WC run on TaNbCo4Ga2 in P4/mmm (remark: doubtful: it includes the strain energy of another functional's geometry) finished: energy of mixing from TaCo2Ga and NbCo2Ga in the Fm-3m structure = -0.506 meV/atom